formula	system	theory	remark	result
Pd interstitial in a-W2C	initially placed in the largest voids and relaxed, averaged over sites	RPBE on r2SCAN geometries	the same calculation in r2SCAN missed its lab check; a learned potential made the glass; the glass settled further at some sites; an estimate, as the glass settled further at some sites; single hops understate the barrier to diffusion	insertion energy at the transition state of the easiest hop, with respect to bulk Pd 2.77 eV
Au interstitial in a-Ta36Si14N50	initially placed in the largest voids and relaxed, averaged over sites	DFT (r2SCAN)	this method missed its lab check; a learned potential made the glass; the glass settled further at some sites; other atoms move most in some hops; an estimate, as the glass settled further at some sites; single hops understate the barrier to diffusion	insertion energy at the transition state of the easiest hop, with respect to bulk Au 2.94 eV
an extra La atom in amorphous Pd80Si20	relaxed from the largest voids, mean over sites	RPBE on r2SCAN geometries	not checked against measurements; a learned potential made the glass; other atoms move most in some hops	insertion energy at the transition state of the easiest hop, with respect to bulk La -0.95 eV
an extra W atom in amorphous TiB2	relaxed from the largest voids, mean over sites	RPBE on r2SCAN geometries	the same calculation in r2SCAN missed its lab check; a learned potential made the glass; the glass settled further at some sites; an estimate, as the glass settled further at some sites; single hops understate the barrier to diffusion	insertion energy at the transition state of the easiest hop, with respect to bulk W 2.18 eV
Pt interstitial in a-Ta50C25N25	initially placed in the largest voids and relaxed, averaged over sites	PBEsol on r2SCAN geometries	the same calculation in r2SCAN missed its lab check; a learned potential made the glass; other atoms move most in some hops; the glass settled further at some sites; an estimate, as the glass settled further at some sites; single hops understate the barrier to diffusion	insertion energy at the transition state of the easiest hop, with respect to bulk Pt 1.73 eV
an extra Mg atom in amorphous Ru72B28	relaxed from the largest voids, mean over sites	RPBE on r2SCAN geometries	not checked against measurements; a learned potential made the glass; other atoms move most in some hops	insertion energy at the transition state of the easiest hop, with respect to bulk Mg 2.68 eV
Bi interstitial in a-Ta4N5	initially placed in the largest voids and relaxed, averaged over sites	RPBE on r2SCAN geometries	the same calculation in r2SCAN missed its lab check; a learned potential made the glass; an estimate, as the glass settled further at some sites; single hops understate the barrier to diffusion	insertion energy at the transition state of the easiest hop, with respect to bulk Bi 5.37 eV
Nb interstitial in a-Pd80Si20	initially placed in the largest voids and relaxed, averaged over sites	RPBE on r2SCAN geometries	not checked against measurements; a learned potential made the glass; other atoms move most in some hops	insertion energy at the transition state of the easiest hop, with respect to bulk Nb 0.88 eV
an extra Sb atom in amorphous Cu50Zr50	relaxed from the largest voids, mean over sites	RPBE on r2SCAN geometries	not checked against measurements; a learned potential made the glass; other atoms move most in some hops	insertion energy at the transition state of the easiest hop, with respect to bulk Sb 0.35 eV
an extra Hf atom in amorphous W2N	relaxed from the largest voids, mean over sites	RPBE on r2SCAN geometries	the same calculation in r2SCAN missed its lab check; a learned potential made the glass; an estimate, as the glass settled further at some sites; single hops understate the barrier to diffusion	insertion energy at the transition state of the easiest hop, with respect to bulk Hf 0.84 eV
La interstitial in a-Ta2N	initially placed in the largest voids and relaxed, averaged over sites	DFT (r2SCAN)	this method missed its lab check; a learned potential made the glass; other atoms move most in some hops; an estimate, as the glass settled further at some sites; single hops understate the barrier to diffusion	insertion energy at the transition state of the easiest hop, with respect to bulk La 3.53 eV
Mo interstitial in a-TiB2	initially placed in the largest voids and relaxed, averaged over sites	DFT (r2SCAN)	this method missed its lab check; a learned potential made the glass; the glass settled further at some sites; an estimate, as the glass settled further at some sites; single hops understate the barrier to diffusion	insertion energy at the transition state of the easiest hop, with respect to bulk Mo 1.93 eV